DFT results

An O atom (neighbours Zn at 1.86 Å (which has 4 O), In at 2.06 Å (6 O), In at 2.09 Å (6 O)) in melt-quenched amorphous InGaZnO4 (quench rate 3 K/ps) (pristine structure from quench run 1, 1 eV line broadening, absolute energy scale set by the measured peak of ZnO) was studied in r2SCAN with a full core hole (remark: not checked against measurements; a learned potential made the glass), where its peak cross-section of the O K-edge absorption (1st of 4 peaks) equals 1.09 Mb, its peak cross-section of the O K-edge absorption (2nd of 4 peaks) equals 0.63 Mb, its peak cross-section of the O K-edge absorption (3rd of 4 peaks) equals 0.56 Mb and its peak cross-section of the O K-edge absorption (4th of 4 peaks) equals 0.48 Mb.

Within r2SCAN with half a core hole, an O atom (neighbours Ga at 1.84 Å (which has 4 O), In at 2.03 Å (5 O), In at 2.21 Å (6 O)) in amorphous In-Ga-O with In:Ga = 1:1 (defect-free, quenched sample 2, rearranged to a lower-energy structure, broadened by 1 eV, energy axis aligned to the experimental ZnO peak) (remark: not checked against measurements; a learned potential made the glass) is found to have a peak cross-section of the O K-edge absorption (1st of 3 peaks) of 1.13 Mb, a peak cross-section of the O K-edge absorption (2nd of 3 peaks) of 1.03 Mb and a peak cross-section of the O K-edge absorption (3rd of 3 peaks) of 0.51 Mb.

An O atom (neighbours Ga at 1.85 Å (which has 4 O), Ga at 1.89 Å (5 O), Ga at 2.04 Å (5 O); 2.37 Å from the defect) at an O vacancy (charge +2; the missing O was bonded to 3 Ga; nearest metals Ga at 2.1 Å, Ga at 2.1 Å, Ga at 2.3 Å, Ga at 2.7 Å and Ga at 3.1 Å) in non-crystalline Ga2O3 (1 eV line broadening, absolute energy scale set by the measured peak of ZnO) was studied in LAK with a full core hole on r2SCAN geometries (remark: not checked against measurements; a learned potential made the glass), where its peak cross-section of the O K-edge absorption (1st of 2 peaks) equals 1.28 Mb and its peak cross-section of the O K-edge absorption (2nd of 2 peaks) equals 0.75 Mb.

Within LAK with a full core hole on r2SCAN geometries, an O atom (neighbours Zn at 1.88 Å (which has 4 O), Zn at 1.98 Å (4 O), Zn at 2.05 Å (4 O), In at 2.28 Å (6 O)) in amorphous In-Zn oxide (In:Zn = 1:3) (defect-free, quenched sample 3, 1 eV broadening, energy scale calibrated to ZnO's measured peak) (remark: not checked against measurements; a learned potential made the glass) is found to have a peak cross-section of the O K-edge absorption (1st of 3 peaks) of 0.79 Mb, a peak cross-section of the O K-edge absorption (2nd of 3 peaks) of 0.86 Mb and a peak cross-section of the O K-edge absorption (3rd of 3 peaks) of 0.40 Mb.

An O atom (neighbours Zn at 1.89 Å (which has 4 O), Zn at 1.96 Å (4 O), In at 2.05 Å (6 O)) in amorphous In-Ga-Zn oxide (In:Ga:Zn = 1:3:6) (defect-free, quenched sample 4, 1 eV broadening, energy scale calibrated to ZnO's measured peak) was studied in LAK with a full core hole on r2SCAN geometries (remark: not checked against measurements; a learned potential made the glass), where its peak cross-section of the O K-edge absorption (1st of 2 peaks) equals 0.97 Mb and its peak cross-section of the O K-edge absorption (2nd of 2 peaks) equals 0.86 Mb.

An O atom (neighbours In at 2.03 Å (which has 6 O), In at 2.06 Å (5 O), In at 2.16 Å (6 O)) in amorphous In-Ga-Zn-O (In:Ga:Zn = 2:1:1) (pristine structure from quench run 4, 1 eV line broadening, absolute energy scale set by the measured peak of ZnO) was studied in r2SCAN with half a core hole (remark: not checked against measurements; a learned potential made the glass), where its peak cross-section of the O K-edge absorption (1st of 3 peaks) equals 0.82 Mb, its peak cross-section of the O K-edge absorption (2nd of 3 peaks) equals 0.79 Mb and its peak cross-section of the O K-edge absorption (3rd of 3 peaks) equals 0.88 Mb.

An O atom (neighbours Ga at 1.81 Å (which has 4 O), In at 2.01 Å (5 O), Zn at 2.07 Å (4 O)) in amorphous In-Ga-Zn oxide (In:Ga:Zn = 2:2:1) (defect-free, quenched sample 4, 1 eV broadening, energy scale calibrated to ZnO's measured peak) was studied in r2SCAN with a full core hole (remark: not checked against measurements; a learned potential made the glass), where its peak cross-section of the O K-edge absorption (1st of 2 peaks) equals 0.89 Mb and its peak cross-section of the O K-edge absorption (2nd of 2 peaks) equals 0.74 Mb.

Within r2SCAN with a full core hole, an O atom (neighbours Ga at 1.87 Å (which has 4 O), Zn at 2.01 Å (5 O), Zn at 2.02 Å (4 O), Zn at 2.09 Å (4 O)) in amorphous In-Ga-Zn-O (In:Ga:Zn = 1:1:4) (pristine structure from quench run 3, 1 eV line broadening, absolute energy scale set by the measured peak of ZnO) (remark: not checked against measurements; a learned potential made the glass) is found to have a peak cross-section of the O K-edge absorption (1st of 3 peaks) of 1.30 Mb, a peak cross-section of the O K-edge absorption (2nd of 3 peaks) of 0.75 Mb and a peak cross-section of the O K-edge absorption (3rd of 3 peaks) of 0.51 Mb.